r2SCAN meta-GGA predicts that monoclinic Sn₃Te₄ in C2/m, No. 12 has a calculated band gap of 0.00 eV.
r2SCAN meta-GGA gives monoclinic InSb₃Se₆ in P2₁/m, No. 11 a density of 5.47 g/cm³, an energy above competing phases of 11 meV/atom and a cohesive energy of 2.90 eV/atom.
r2SCAN meta-GGA predicts that rhombohedral NaCd₄As₃ in R3̄m, No. 166 has a shear modulus of 21 GPa and a Young's modulus of 54 GPa.
r²SCAN+rVV10, with faces that a learned potential relaxed and DFT didn't gives rhombohedral Ba₃(AsO₄)₂ in R3̄m, No. 166 a formation energy of a 5 nm particle, from slabs that a learned potential relaxed and DFT didn't of -2.496 eV per atom.
r²SCAN+rVV10 gives triclinic KSnO₂ in P1̄, No. 2 an energy of formation of -1.77 eV per atom.
r²SCAN+U gives the (0001) surface of rhombohedral Ni₅O₈ in R3̄m, No. 166 an ionization potential of 5.08 eV.
DFT-LDA predicts that Ni6InSi in P4/mmm has a volume of 11.1 Å³ per atom.
r²SCAN+rVV10 predicts that Cr5Se8 in C2/m has a volume of 20.1 Å³ per atom.
derived from the study of a defect (r²SCAN, against HSE06's band edges), and from the study of self-trapping (r²SCAN, with the carrier's self-interaction removed) gives a H interstitial in zircon-type ScPO₄ a cost of replacing a hole by a proton of -1.31 eV.
r²SCAN, against HSE06's band edges predicts that a Na dopant on a Ca site in monoclinic Ca₂Nb₂O₇ has a defect's donor level, below the conduction-band bottom of 3.42 eV, a defect's deepest level, from the nearer band edge of 1.18 eV, a defect's acceptor level, above the valence-band top of 1.18 eV, a defect's classical barrier to capture of 0.62 eV and a peak energy of the acceptor's emission of 1.96 eV.
r2SCAN meta-GGA predicts that the (001) surface of tetragonal Sr₃Ni₂O₆ in I4/mmm, No. 139 (remark: on (001), next to O and Sr) has a barrier to splitting adsorbed H2 in r2SCAN of 0.46 eV, a barrier to splitting gaseous H2 in r2SCAN of 0.372 eV and a transition-state energy for splitting H2 in r2SCAN of 0.37 eV.
r2SCAN meta-GGA gives orthorhombic GdCuGa₂ in Cmcm, No. 63 a surface energy of the lowest termination of the easiest face of 1.05 J/m² and a work function of the lowest termination of the easiest face of 4.32 eV.
r2SCAN meta-GGA gives the (010) surface of monoclinic CuIn₂S₃I in Cm, No. 8 an ionization potential of 5.47 eV.
r²SCAN+rVV10 gives orthorhombic ordered Rb₀.₇₅Na₀.₂₅Pb in Cmcm, No. 63 a bulk modulus of 14 GPa.
BEEF-vdW, on RPBE's structures predicts that the (010) surface of orthorhombic Y₂Ni₃In₅ in Cmc2₁, No. 36 has an adsorption energy of H by BEEF-vdW of -0.27 eV, an adsorption energy of CO by BEEF-vdW of -1.40 eV and an adsorption energy of H less that of CO by BEEF-vdW of 1.13 eV.
r²SCAN, from the Fermi surface gives monoclinic MnIr₅ in P2/m, No. 10 a mean plasma frequency of 5.49 eV.
DFT (PBEsol) gives orthorhombic TiSnSb in Fddd, No. 70 a net moment of 0.00 μB per atom.
DFT (PBEsol) predicts that rhombohedral CaHfSb₂ in R3̄m, No. 166 has an energy of formation of -0.76 eV per atom.
r²SCAN+rVV10 predicts that tetragonal BaAgSeF in P4/nmm, No. 129 has a volume of 22.0 Å³ per atom.
r²SCAN+rVV10 predicts that SiS in Cmc21 has a net moment of 0.00 μB per atom.
r2SCAN meta-GGA gives orthorhombic Mn₅B₆ in Cmmm, No. 65 an elongation of the equilibrium shape of 1.02, a flatness of the equilibrium shape of 1.01, a mean surface energy of the equilibrium shape of 2.351 J/m² and a formation energy of a 5 nm particle of -0.255 eV per atom.
r2SCAN meta-GGA predicts that the (010) surface of monoclinic CuMg₁₇Zn₉O₂₇ in Cm, No. 8 has a surface energy of 1.52 J/m².
r2SCAN meta-GGA gives alpha-NaVO₃ in C2/c, No. 15 a shear modulus of 21 GPa and a Young's modulus of 52 GPa.
r2SCAN meta-GGA gives the (221̄) surface of monoclinic Ca₂Nb₃O₈ in C2/m, No. 12 a surface energy of 0.86 J/m².